InGaZnO$_{4}$ quenched into the amorphous state at 3 K ps⁻¹, O atom (bonded to 2 Ga and 1 Zn; 2.48 Å from the defect) at an O vacancy holding one H (charge -1; as H on metal; the missing O was bonded to 3 Ga; nearest metals Ga at 1.9 Å, Ga at 2.4 Å, Ga at 2.5 Å, Ga at 2.7 Å and Zn at 3.4 Å) | r2SCAN (remark: not checked against measurements; a learned potential made the glass; it may ionize in a larger cell; metals trap two of the electrons, and in HSE06 such forms are almost never as stable as charge +1; without the cell's charged background, about 0.2 eV higher per unit of positive charge; with the core hole its sign may differ) | initial-state O 1s binding-energy shift (relative to its element's mean in the defect-free film): 0.05 eV | initial-state O 1s binding-energy shift (relative to the same atom without the defect): -0.19 eV